DFT results

Calculations on the point defect La_Ca in CaF2 (Fm-3m) (N↑ − N↓ equivalent to 0 μB at q = -1 and 1 μB at q = -2) with DD-r2SCAN yield a ΔQ in the one-dimensional configuration coordinate diagram (-1/-2) of 1.59 amu^½ Å and a ΔR_max between charge states -1 and -2 of 0.09 Å. With HISS, we obtain for Fe on Ti's site in anatase TiO2 (I41/amd) (net spin 4 μB at charge +2 and 3 μB at charge +1) (remark: the same atoms are lower as another defect; the spin is unsure) a ΔQ in the one-dimensional configuration coordinate diagram (+2/+1) of 2.29 amu^½ Å and a ΔR_max between charge states +2 and +1 of 0.21 Å. With hybrid DFT (HSE06), we obtain for HfO2/GaN(0001) interface with a nearby oxygen vacancy (depth 3.3 Å in a-HfO2 from interface 1 with the Ga face (0001) of GaN, site with 4 Hf neighbours) (remark: one site in one model; one charge is only metastable; the glass itself may hold the carrier; the defect moves or rebonds away from this site; not converged with the cell's size; a lower structure may be missing; this method missed its lab check; includes rebonding) a ΔQ = (Σ mi ΔR_i²)^½ between charge states +2 and -2 of 29.8 amu^½ Å. Calculations on Be on Ga's site next to a vacancy of As in zinc-blende GaAs (F-43m) (net spin 0 μB at charge 0 and 1 μB at charge -1, in a metastable form at charge 0) with DD-r2SCAN (remark: one charge is never the lowest (negative U)) yield a ΔQ in the one-dimensional configuration coordinate diagram (0/-1) of 5.34 amu^½ Å and a ΔR_max between charge states 0 and -1 of 0.59 Å.